Simulation summary

amorphous ternary oxide containing indium and gallium in a mole ratio of 1 to 2, O atom (bonded to 1 In and 2 Ga; 2.91 Å from the defect) at an O vacancy holding one H (charge +1; as H on metal; the missing O was bonded to 4 Ga; nearest metals Ga at 1.8 Å, Ga at 2.0 Å, Ga at 2.2 Å, Ga at 2.2 Å and Ga at 3.3 Å); HSE06 on r2SCAN geometries (remark: such values missed their lab check; a learned potential made the glass); ¹⁷O C_Q 5.72 MHz
amorphous ternary oxide containing indium and gallium in a mole ratio of 3 to 1, Ga atom (bonded to 4 O; 2.84 Å from the defect) at interstitial H (charge -1; as H on metal; nearest metals In at 1.8 Å, In at 2.0 Å, Ga at 2.8 Å, In at 3.0 Å and Ga at 3.7 Å); LAK on r2SCAN geometries (remark: such values missed their lab check; a learned potential made the glass; usually not the lowest form at this charge); ⁷¹Ga NMR quadrupolar coupling parameter C_Q 17.6 MHz
amorphous mixed oxide of indium, gallium and zinc in the atomic proportions 1:3:2, Zn atom (bonded to 5 O at 1.91 to 2.22 Å), sample 3, generated by quenching, no defect introduced; r2SCAN (remark: such values missed their lab check; a learned potential made the glass); electric quadrupole interaction constant C_Q(⁶⁷Zn) -16.8 MHz; electric-field-gradient (EFG) asymmetry η 0.88
loss of one H atom from adsorbed NiHCl to the Ni(111) surface, leaving NiCl* and H*; r2SCAN+rVV10//rev-vdW-DF2 (remark: the same calculation in rev-vdW-DF2 missed its lab check); activation energy (E_a) relative to the adsorbed reactant state 0.29 eV
wurtzite-structure Ga0.75Sc0.25N with 8.33% of its cation sites occupied by Al, relaxed lattice parameters and positions (zero stress), one Ga32Sc12Al4N48 SQS, no configurational averaging; r2SCAN; a lattice parameter 3.268 Å; unit-cell dimension along the c axis 5.185 Å
O-site vacancy in 1:5 In:Ga amorphous oxide (cation atomic ratio), 180-atom supercell, sample 3, E_F at the CBM, referenced to ½O2; r2SCAN (remark: a learned potential made the glass; not checked against measurements; corrected for the glass's own relaxation); formation energy of the most stable site plus percolation barrier for migration, charge +2 4.07 eV
P21/c monoclinic phase of ZrO2 with Tm dopants at 18.8% of cation sites and charge-neutralizing O vacancies at 4.69% of sites, relaxed lattice parameters and positions (zero stress), one Zr26Tm6O61 SQS, no configurational averaging; PBEsol (remark: not checked against measurements; the monoclinic phase is strongly distorted); average ion-clamped dielectric constant ε_∞ 5.03
clean AlN(10-10) surface, surface Al atom (bonded to 3 N, and to F of the adsorbate; 0.1 Å above the adsorbate-free surface's top heavy atom; one of 2 alike) beside reacted NF3 (split into N (on N) and 3 × F (on Al)), surface concentration Γ = 1.08 nm⁻²; r2SCAN+rVV10 (remark: other products may be lower); shortest Al-N bond distance 1.86 Å; length of the longest aluminum–nitrogen bond 1.95 Å; Al–F bond length to the adsorbate 1.67 Å
bare W(110), reaction AlMe3 → C3H8Al* + H* (by C-H scission; AlMe3 = trimethylaluminium) at a full inhibitor layer of acetic acid (bound by AcOH → C2H3O2* + ½ H2; 7.4 per nm²), less one molecule per cell,, 1.48 nm² cell; r2SCAN+rVV10 (remark: the inhibitors move aside, over an unknown barrier); Bader partial charge on the reacting W atom in the transition-state structure 0.41 e; Bader partial charge on the reacting C atom in the transition-state structure -1.01 e; Bader partial charge on the reacting H atom in the transition-state structure -0.23 e
amorphous In2O3 (a-In2O3), In atom (bonded to 5 O; 2.70 Å from the defect) at an O vacancy holding two H (charge +2; as one H on metal and a hydroxyl; the missing O was bonded to 4 In; nearest metals In at 2.1 Å, In at 2.5 Å, In at 2.8 Å, In at 2.9 Å and In at 3.5 Å); LAK on r2SCAN geometries (remark: such values missed their lab check, which had only other elements; a learned potential made the glass); indium-115 quadrupolar coupling C_Q -234 MHz
Ge (space group Fd-3m), Ni_Ge at the 90° Shockley partial, Burgers vector 1/6⟨112⟩, line along ⟨110⟩, glide plane (111), core structure: glide set, with the double-period reconstruction, one defect per 16.1 Å of line; r2SCAN; d_NN(Ni) at the dislocation core, q = -2 2.24 Å; q_Löwdin(Ni) at the dislocation core, defect charge q = -2 0.54 e; distance of the lowest-energy site from the dislocation core centre, charge state -2 1.0 Å; excess Voronoi volume, in the undecorated dislocation core, of the lowest-energy site for defect charge -2 2.6 %
the aqueous cleavage of the Si-O bond of SiF3-OSi(OH)3 (a cluster model of SiO2) by HO2⁻ (keeping its O-O bond), 3 further explicit waters, etchant at 1 mol/L, associative path; r2SCAN-D4/SMD//B3LYP-D4 (remark: this method missed its lab check); Gibbs free energy of association of the separated reactants into the reactant complex at 25 °C -23.7 kJ mol⁻¹; Gibbs free energy change at 25 °C from the separated reactants to transition state 1 (Si-O bond-forming step) -19.1 kJ mol⁻¹; Gibbs free energy of the first intermediate (adduct) relative to the separated reactants at 25 °C -27.1 kJ mol⁻¹; second-intermediate free energy referenced to the free reactants (adduct, 25 °C) -69.2 kJ mol⁻¹; Gibbs free energy of TS3 (Si-O bond formation) relative to the separated reactants at 25 °C -43.4 kJ mol⁻¹; ΔG(INT3, adduct) vs. separated reactants at 25 °C -53.4 kJ mol⁻¹